{"compound": "LaThPd2As2O2", "space_group": "P4mm", "method": "r²SCAN", "net magnetization [μ_B/atom]": 0.00}
{"compound": "magnesium fluoride", "space_group": "P2/m", "method": "r²SCAN+rVV10", "ρ [g/cm^3]": 3.09, "E_hull (compound itself excluded from the hull) [meV/atom]": 106, "cohesive energy Ec [eV atom⁻¹]": 4.96, "expt.": "MgF2 (P42/mnm): density = 3.148 g/cm³ (theoretical density), cohesive energy = 4.91 eV per atom (heats of formation)"}